Computed values

According to r2SCAN+rVV10, the band of the O-H stretch of weakly hydrogen-bonded OH bonded to two Al (3 modes per cell) at the reacting site before the step O-H* + O-HfCl3* → (O)2HfCl2* + HCl (earlier: HfCl4 binds at O-H and loses Cl as HCl) on hydroxylated α-Al2O3(0001) (15.3 bridging OH/nm²) (1.4 nm² cell) has a mean length of the bonds involved in the stretch of 0.964 Å, a Cartesian interatomic force constant along the bond of 47.5 eV/Å² and a hydrogen-bonded H···Cl separation of 2.30 Å.
At the DFT-PBEsol level, the band of the antisymmetric Si-Cl stretch of Cl bonded to Si (2 modes per cell) at the reacting site after the step O-H* + Si(nPr)Cl3 → O-SiCl3* + C3H8 on SiO2(101) (α-cristobalite, 4.9 single silanols/nm²) (1.6 nm² cell) (remark: the product may have lower forms) shows a mean length of the bonds involved in the stretch of 2.031 Å.
At the r2SCAN+rVV10 level, the band of the symmetric Hf-N stretch of N bonded to two C and Hf (mixed with the rock of CH3 bonded to N; one mode per cell) at the reacting site after the step Ge-H* + Hf(NMe2)4 → Ge-Hf(NMe2)3* + HNMe2 on H–Ge(100)(2×1) with one Ge–H bond per dimer atom (1.3 nm² cell) (remark: the product may have lower forms) shows a mean length of the bonds involved in the stretch of 2.004 Å, a Cartesian interatomic force constant along the bond of 20.5 eV/Å² and a proportion of the band due to the named motion of 46 %.
At the rev-vdW-DF2 level, the band of the Ge-C stretch of CH3 bonded to Ge (mixed with the motion of the slab's own bonds; one mode per cell) at the reacting site after the step SiH3CH3(g) → SiH3* + CH3* (at the two atoms of one dimer (bare Ge and bare Ge)) on otherwise H-terminated Si(001)-2×1 (2.4 nm² cell) (remark: the product may have lower forms) shows a mean length of the bonds involved in the stretch of 1.983 Å.
According to r2SCAN+rVV10, the band of the Si-N stretch of N bonded to Hf and two Si (mixed with the Hf-N stretch of N bonded to Hf and two Si; skeletal bend at Si bonded to four N; one mode per cell) at the reacting site after the step Hf(NEtMe)4 → Hf(NEtMe)3* + NEtMe* on clean β-Si3N4(0001) slab (1.5 nm² cell) (remark: the product may have lower forms) has a mean length of the bonds involved in the stretch of 1.761 Å and a Cartesian interatomic force constant along the bond of 12.4 eV/Å².
According to r2SCAN+rVV10, the band of the C-C stretch of CH bonded to C and Si (one mode per cell) at the reacting site after the step C2H2(g) → C2H2* (at the two atoms of one dimer (bare Si and bare Si)) on otherwise H-covered 3C-SiC(001)-2×1 (1.5 nm² cell) (remark: the product may have lower forms) has a mean length of the bonds involved in the stretch of 1.360 Å and a Cartesian interatomic force constant along the bond of 44.8 eV/Å².
According to DFT-PBEsol, the band of the antisymmetric Hf-O stretch of O bonded to two Hf (mixed with the antisymmetric Hf-O stretch of O bonded to three Hf; one mode per cell) at the reacting site after the step (O)2HfCl2* + H2O → (O)2HfCl(OH)* + HCl (earlier: HfCl4 binds at O-H and loses Cl as HCl, then the grafted group loses Cl as HCl to another O-H) on hydroxylated (-111) face of monoclinic-phase HfO2 with singly coordinated OH at 2.3 nm⁻² and bridging OH at 2.3 nm⁻² (1.3 nm² cell) (remark: the product may have lower forms) has a mean length of the bonds involved in the stretch of 1.904 Å.
At the r2SCAN+rVV10 level, the band of the O-H stretch of OH bonded to three Zn (one mode per cell) at the reacting site after the step O-H* + SiMe3(NMe2) → O-SiMe3* + HNMe2 on hydroxylated wz-ZnO(0001) with 5.6 OH per nm² in bridging positions (1.1 nm² cell) (remark: the slab has an unscreened polarization field; the product may have lower forms) shows a mean length of the bonds involved in the stretch of 0.961 Å and a Cartesian interatomic force constant along the bond of 50.0 eV/Å².
According to r2SCAN+rVV10, the band of the symmetric Si-H stretch of SiH3 bonded to Si (one mode per cell) at the reacting site after the step SiH4(g) → SiH3* + H* (at the two atoms of one dimer (bare Si and bare Si)) on clean Si0.75Ge0.25(001)-2×1 (2.4 nm² cell) (remark: the product may have lower forms) has a mean length of the bonds involved in the stretch of 1.487 Å and a Cartesian interatomic force constant along the bond of 16.4 eV/Å².